DFT results

Crystal	Symmetry	Method	Bulk modulus B$_{0}$ [GPa]
MgSc$_{3}$Ru$_{2}$Ir$_{2}$Zn$_{4}$	Cm	PET-OMat-S (machine-learned potential)	124
ScPb$_{2}$	P2$_{1}$/m	PET-MAD-S 1.6 (machine-learned potential)	60
CrMoPt2Pd2	Pmm2	MACE-MPA-0 (machine-learned potential)	201
Zr$_{6}$Ga$_{2}$P	P-62m	DFT-HSE06	128